formula & system & method & remark & result \\
\hline
interstitial H in amorphous InGaZnO4 & 168-atom sample no. 7, Fermi level at the conduction band minimum, against ½H2 & r2SCAN & a learned potential made the glass; not checked against measurements; the trap may ionise in a larger cell; includes a lasting rearrangement of the glass & minimum E_form over sites (q = -1, hydroxyl next to 2 trapped electrons) 0.36 eV \\
aqueous Si-Ge scission with HF2⁻ as the etching species (SiH(OH)2-GeH3 cluster for SiGe) & 1 M etchant, 3 more waters treated explicitly, associative channel & PBE0-D3(BJ)/SMD//B3LYP-D4 & this method missed its lab check; ωB97M-V's barriers for Ge and SiGe are far above those from measured etch rates & Gibbs free energy of activation ΔG‡ at 25 °C for the greatest climb from the reactants or any previously reached minimum 51.0 kJ mol⁻¹; lg(k/s⁻¹) per bond from Eyring theory at 25 °C and c(etchant) = 1 mol/L 3.9 \\